Compound & Space group & Case & experiment & Method & Result \\
\hline
rock-salt ZnTe & - & - & ZnTe (cubic, F-43m): density 5.72 g/cm³ (298 K) & DFT-PBEsol & D$_{calc}$ 7.064 g/cm³; mean nearest-neighbour distance 2.831 Å; cell parameter a 5.661 Å; mean distance d$_{avg}$ of the 6 nearest atoms from the Zn site 2.831 Å \\
ordered In$_{0.5}$Ga$_{0.5}$O & P6$_3$/mmc & - & - & DFT-PBE & D$_{calc}$ 6.765 g/cm³; mean nearest-neighbour distance 2.098 Å; cell parameter a 3.043 Å; c lattice constant 13.26 Å; mean distance d$_{avg}$ of the 2 nearest atoms from the In site 2.292 Å \\
BiSn intermetallic & Fm-3m & uniaxial [110] strain of +1% & - & DFT-PBE & D$_{calc}$ 8.407 g/cm³; mean nearest-neighbour distance 3.186 Å; distance from tin to the closest atom in its first coordination shell 3.186 Å; distance from Sn to its farthest first-shell neighbor 3.188 Å; strain averaged over the two transverse directions -0.425 % \\
SbAlPAs & P3m1 & - & - & DFT (r2SCAN) & D$_{calc}$ 3.835 g/cm³; mean nearest-neighbour distance 2.504 Å; cell parameter a 3.919 Å; c lattice constant 24.87 Å; mean distance d$_{avg}$ of the 4 nearest atoms from the Sb site 2.893 Å \\
Mg$_3$Au intermetallic & P6$_3$/mmc & - & a = 4.63, c = 8.44 Å (DO_18) & DFT-PBE & D$_{calc}$ 5.791 g/cm³; mean nearest-neighbour distance 2.944 Å; cell parameter a 6.071 Å; c lattice constant 4.849 Å; mean distance d$_{avg}$ of the 12 nearest atoms from the Au site 2.998 Å \\
MgAl$_2$ZrO$_6$ (magnesium aluminum zirconium oxide) & R32 & - & - & DFT-PBE & D$_{calc}$ 4.558 g/cm³; mean nearest-neighbour distance 1.924 Å; cell parameter a 5.147 Å; c lattice constant 12.65 Å; mean distance d$_{avg}$ of the 3 nearest atoms from the Mg site 2.013 Å \\
simple cubic Bi & Pm-3m & - & Bi (R-3m): density 9.78 g/cm³ & DFT-PBE & D$_{calc}$ 9.914 g/cm³; mean nearest-neighbour distance 3.271 Å; cell parameter a 3.271 Å; mean distance d$_{avg}$ of the 6 nearest atoms from the Bi site 3.271 Å \\
ScAlP$_2$ (scandium aluminum phosphide) & R-3m & - & - & DFT-PBE & D$_{calc}$ 3.165 g/cm³; mean nearest-neighbour distance 2.568 Å; cell parameter a 3.674 Å; c lattice constant 18.03 Å; mean distance d$_{avg}$ of the 6 nearest atoms from the P site 2.601 Å \\
fcc Cu & - & - & density 8.9 g/cm³ (fcc), a = 3.61 Å (cubic) & DFT-PBEsol & D$_{calc}$ 9.365 g/cm³; mean nearest-neighbour distance 2.516 Å; cell parameter a 3.559 Å; mean distance d$_{avg}$ of the 12 nearest atoms from the Cu site 2.516 Å \\
AlGaMgO$_4$ (aluminum gallium magnesium oxide) & R3m & - & - & DFT-PBE & D$_{calc}$ 4.128 g/cm³; mean nearest-neighbour distance 1.946 Å; cell parameter a 3.174 Å; c lattice constant 25.60 Å; mean distance d$_{avg}$ of the 6 nearest atoms from the Al site 2.049 Å \\
CuGaCr2Se6 & R3 & - & - & DFT-PBEsol & D$_{calc}$ 6.146 g/cm³; mean nearest-neighbour distance 2.410 Å; cell parameter a 6.349 Å; c lattice constant 16.51 Å; mean distance d$_{avg}$ of the 7 nearest atoms from the Ga site 2.708 Å \\
Cd$_3$B$_2$Si$_3$C$_2$ & P-6m2 & - & - & DFT-PBE & D$_{calc}$ 5.273 g/cm³; mean nearest-neighbour distance 2.155 Å; cell parameter a 3.513 Å; c lattice constant 13.77 Å; average distance from the Si site to its first coordination shell 2.075 Å \\